Compound & Symmetry & Case & Method & Remark & Result \\
\hline
alpha-Ge & - & nearest-neighbor $\mathrm{As_{Ge}}$–$\mathrm{v_{Ge}}$ pair, lowest-energy configuration for each charge state & DD-r²SCAN & the spin is unsure & (0/1−) thermodynamic transition level above the valence band edge 0.14 eV; pressure derivative of the (0/-1) level position above the valence-band maximum 0 meV/GPa; d[E$_C$ − ε(0/-1)]/dP 48 meV/GPa \\
Ga–P bond cleavage in Ga(OH)$_2$(H$_2$O)-PH$_2$ (a cluster model of GaP) by HF in aqueous solution & - & with 3 extra water molecules treated explicitly, 1 mol L⁻¹ etchant, direct pathway involving no adduct & r²SCAN-D4/SMD//B3LYP-D4 & this method missed its lab check; the change with temperature is unreliable; the metal has fewer neighbors than in many solids, so may react far more easily than its film; the metal may hold too few waters; ωB97M-V's barriers on metals are below measured ones & log₁₀(k$_{TST}$/s⁻¹) per bond (80 °C, [etchant] = 1 M) 3.4 \\
gaseous nPrSH & - & name: 1-propanethiol & binary-encounter-Bethe (BEB) theory on G0W0 levels//ωB97X-D3(BJ) & not checked against measurements & electron kinetic energy at the ionisation cross-section peak (E$_{peak}$) 68 eV \\
H$_{12}$Si$_{108}$ model of a-Si:H with 10% H & - & reaction Si-Si + HBr → Si-Br + H-Si of one molecule with one Si-Si bond, typical homopolar bond of 2.29 Å, target Si with 1 H and 3 Si neighbours, departing Si with 4 Si neighbours making 103°, 113°, 123° with the bond & PBE0-D3(BJ) on r²SCAN+rVV10 geometries & barely checked against measurements; a learned potential made the glass; probably about 0.2 eV too low, to judge by coupled cluster on molecules; next to no barrier is left with zero-point energy; the attacked bond doesn't fully break & E$_{TS}$ − E(lowest state of the molecule beside the bond) 0.11 eV \\
gaseous RhO(C2H4)2(acac) & - & acac: acetylacetonate & ωB97X-D3(BJ) & - & dipole moment 2.80 D \\
cubic InP & F$\bar{4}$3m, No. 216 & nearest-neighbor $\mathrm{N_{P}}$–$\mathrm{S_{P}}$ pair, charge +1, Cs symmetry, local vibrational mode: the highest of 3, mainly a stretch of In-N & r2SCAN & - & KE(defect N)/KE(mode) 0.95; mode kinetic energy fraction on In at 2.22 Å from the defect's N 0.03; angle between ⟨111⟩ and the displacement of the defect N atom 18 deg \\
aqueous-phase Si–N bond scission by F⁻/NH$_4$⁺ in the SiN_x model cluster Si(NHSiH$_3$)$_2$(NH$_2$)-NH$_2$ & - & microsolvated by 3 additional H2O, c(preassociated etchant) = 1 mol/L, associative path & r²SCAN-D4/SMD//B3LYP-D4 & this method missed its lab check; ωB97M-V's Si-N barriers are far below those from measured etch rates & overall free-energy barrier ΔG‡ (25 °C, largest climb from the reactants or any earlier minimum) 41.8 kJ mol⁻¹; log10 of the Eyring rate constant per bond (s⁻¹) at 25 °C and 1 M preassociated etchant 5.5 \\
the transition state for diffusion of Cl into the Si-terminated NbSi2(10-12) surface & - & 1.0 Cl atoms/nm², between its most stable site on the surface and that up to 2.15 Å deep & rev-vdW-DF2 & rough, as the saddle is mainly a motion of other atoms & frequency ν of the softer of the two Cl vibrations perpendicular to the diffusion path, host held fixed 184 cm-1; Cl local vibrational mode (LVM) frequency, higher of two normal to the migration path, host frozen 300 cm-1 \\
first transition state in the aqueous cleavage of the Si-O bond of Si(CH2CH2CF3)(CH3)2-OSiH3 (a cluster model of a silylated oxide or low-k film) by HF2⁻ & - & 3 further explicit waters, etchant at 1 mol/L, associative path; at this point: Si-F forms and 2 H transfers & ωB97M-V/SMD//B3LYP-D4 & - & Wiberg bond index (WBI) for the Si-O bond to the departing group 0.54; IAO atomic charge at the Si centre 1.53 e; charge of the departing O atom in the intrinsic atomic orbital basis -1.01 e; Wiberg bond order (WBO) of the forming silicon–fluorine bond 0.21 \\
β-Si3N4(0001) with 6.0 OH and 6.0 NH per nm² & - & surface N atom (bonded to 2 H and 2 Si; donating 2 H bonds to O; 1.3 Å below the adsorbate-free surface's top heavy atom) beside intact adsorbed BF3, coverage 0.67 per nm² & HSE06 ΔSCF on r²SCAN+rVV10 geometries & its lab check passed, but had no case like this; the surface is metastable, as it has a lower form; a bond of the surface opens & N 1s BE (vs. E$_{vac}$ of the adsorbate-free surface, one-point calibration to experiment) 405.50 eV; XPS chemical shift of N 1s from the substrate component 2.59 eV \\
the gas-phase ligand exchange Pt(CH2CHCH2)2 + SiH3N(CH3)2 → Pt(CH2CHCH2)(N(CH3)2) + SiH3CH2CHCH2 & - & - & PBE0-D3(BJ)//ωB97X-D3(BJ) & not checked against measurements & ΔH of reaction at 298 K 90.3 kJ mol⁻¹ \\
HfZrO$_4$ & Pc, No. 7 & nearest-neighbor $\mathrm{La_{Hf}}$–$\mathrm{Y_{Hf}}$ pair, polar orthorhombic phase, Hf and Zr in alternate (001) planes, charge 0, atom: O with 1 O at 1.49 Å, 1 Zr at 2.15 Å, 1 Y at 2.25 Å and 1 La at 2.49 Å, 2.3 Å from the defect & r²SCAN ΔSCF & such values missed their lab check; less sure, as charge may have moved towards the hole & O 1s XPS chemical shift vs. the equivalent site in the defect-free crystal 2.96 eV; O 1s binding energy minus its site-averaged value in the defect-free lattice 2.73 eV; final-state term of the O 1s CLS (referenced to the equivalent site in the defect-free bulk) -0.07 eV \\
Ni$_2$Al$_3$ & P$\bar{3}$m1, No. 164 & freestanding nanowire (growth direction [0001], diameter 1.19 nm), 40 atoms/cell, cell formula Al$_{24}$Ni$_{16}$ & RPBE on rescaled r²SCAN geometries & this method missed its lab check on elements' work functions & electron work function 4.41 eV \\
amorphous gallium zinc oxide with an atomic Ga:Zn ratio of 5:1 & - & O atom (neighbours Ga at 1.79 Å (which has 4 O), Zn at 1.94 Å (5 O), Ga at 1.97 Å (6 O)), pristine structure from quench run 3, 1 eV line broadening, absolute energy scale set by the measured peak of ZnO & r²SCAN with a full core hole & such values missed their lab check; a learned potential made the glass & O K-edge absorption onset at a cross section of 0.25 Mb 532.00 eV; E$_{centroid}$ (O K-edge XAS, 528–548 eV) 538.92 eV; energy position of peak 1 of 4 in the O K-edge X-ray absorption near-edge structure 535.2 eV; energy of the 2nd of 4 peaks in the O K-edge XANES 537.6 eV; O K-edge XAS peak energy E$_{peak}$ (3rd of 4) 540.2 eV; position of the 4th of 4 absorption peaks at the O K edge 547.0 eV \\
zircon (ZrSiO$_4$) & - & $\mathrm{Mo_{i}}$ & HSE06 & - & shortest Mo–O separation, defect charge +6 1.72 Å; shortest Mo–O separation, defect charge +5 1.73 Å; shortest Mo–O separation, defect charge +4 1.83 Å; shortest Mo–O separation, defect charge +3 2.01 Å; shortest Mo–O separation, defect charge +2 2.07 Å; shortest Mo–O separation, defect charge +1 2.13 Å \\
amorphous indium gallium oxide with an atomic In:Ga ratio of 1:5 & - & O atom (bonded to 3 Ga; 2.64 Å from the defect) at an O vacancy with two H 3.9 and 4.1 Å away (charge 0; as two H on metals; the missing O was bonded to 3 Ga; the metals nearest to the vacant site are Ga at 2.1 Å, Ga at 2.1 Å, Ga at 2.8 Å, Ga at 2.9 Å and Ga at 2.9 Å) & HSE06 on r²SCAN geometries & such values missed their lab check; a learned potential made the glass; includes a lasting rearrangement of the glass & ¹⁷O QCC (C_Q) 4.83 MHz \\
gas-phase ion-pair formation e⁻ + AsMe2(NEtMe) → AsMe(NEtMe)⁺ + CH3⁻ + e⁻ & - & - & ωB97M-V//ωB97X-D3(BJ) & not checked against measurements & E$_{th}$ (thermochemical, 0 K) 8.83 eV \\
Ru2Al3 & I4/mmm & free-standing 1.43 nm thick (001) film, 10 atomic layers, both faces Al-terminated and cut 1.26 Å above the next Ru layer, 300 K, current along [010] & PBEsol + non-self-consistent spin-orbit coupling on rescaled r²SCAN geometries & not checked against measurements & ballistic Landauer conductance per unit width at μ − E$_F$ = -0.2 eV 10.4 G₀/nm; ballistic Landauer conductance per unit width at μ − E$_F$ = -0.1 eV 9.55 G₀/nm; ballistic Landauer conductance per unit width at μ − E$_F$ = +0.1 eV 8.61 G₀/nm; ballistic Landauer conductance per unit width at μ − E$_F$ = +0.2 eV 8.12 G₀/nm \\
a free-standing (011) film of 12 cation layers cut from polar orthorhombic (Pca21) ZrO2 & - & polar axis c, bare & r²SCAN+rVV10 & not checked against measurements; it may have no barrier to the lower form; only metastable & mean bond length in cation plane 1 from the P+ surface 2.049 Å; mean bond length in cation plane 2 from the P+ surface 2.133 Å; mean bond length in cation plane 3 from the P+ surface 2.130 Å; mean bond length in cation plane 4 from the P+ surface 2.159 Å; mean bond length in cation plane 5 from the P+ surface 2.132 Å; mean bond length in cation plane 6 from the P+ surface 2.134 Å \\
luzonite-type Ga$_3$AlAs$_4$ & - & $\mathrm{Ta_{Al}}$, ordered phase of the alloy & G₀W₀@r²SCAN + r²SCAN relaxation energies & spin-orbit coupling matters here, and is left out; less sure for a partly filled d or f shell; not converged with the cell's size; not checked against measurements & (2+/1+) thermodynamic transition level above the valence band edge 0.47 eV \\
an extra Ag atom in borosilicate glass with four B to 15 Si & - & charge -1, Fermi level at mid-gap, mean over cells' lowest sites & r²SCAN+rVV10 on r²SCAN geometries & not checked against measurements; the glass is a bond-switching model & solution energy with respect to elemental bulk Ag 4.43 eV; E$_{sol}$ vs. isolated Ag atom 1.26 eV \\
α-cristobalite SiO2(101) with 4.9 single silanols per nm² & - & reaction O-Ta(NtBu)(NMe2)2* + H2O → O-Ta(NtBu)(NMe2)(OH)* + HNMe2 (co-reactant's ligand exchange; following O-H* + Ta(NtBu)(NMe2)3 → O-Ta(NtBu)(NMe2)2* + HNMe2; the grafted Ta is bonded to one O of the surface), 1.63 nm² cell & r²SCAN+rVV10 & - & shift in the cell's dipole toward the vacuum after the step and purge of any gaseous product, referenced to the pre-step surface -0.11 e Å \\
clean GaAs(110) under −1.5% biaxial strain & - & reaction AsH3(g) → AsH2* + H* (dissociative adsorption; AsH2 goes to the Ga atom and H to the As atom) at two bonded surface atoms (bare Ga and bare As), slab model with a 1.31 nm² lateral cell & r²SCAN+rVV10 & - & transition-state interatomic distance of the As–Ga bond made in the reaction 2.59 Å; transition-state interatomic distance of the H–As bond made in the reaction 1.86 Å; TS bond length of the As–H bond that is cleaved 2.04 Å; minimum possible magnitude of the imaginary frequency at the saddle point 622 cm-1 \\
Ta-O bond breaking by OH⁻(aq) in Ta$_2$O$_5$ modeled as a TaO(OH)$_2$-OTaO(OH)$_2$ cluster & - & 1 M etchant, +2 explicit H2O, hydrolytic cleavage & ωB97M-V/SMD//B3LYP-D4 & this method missed its lab check; rough, as its top isn't a saddle; the metal has fewer neighbors than in many solids, so may react far more easily than its film; the metal may hold too few waters; ωB97M-V's barriers on metals are below measured ones; forms with a further bridge, which can be much lower, were left out & overall free-energy barrier ΔG‡ (25 °C, largest climb from the reactants or any earlier minimum) 50.0 kJ mol⁻¹; log₁₀(k$_{TST}$/s⁻¹) per bond (25 °C, [etchant] = 1 M) 4.0 \\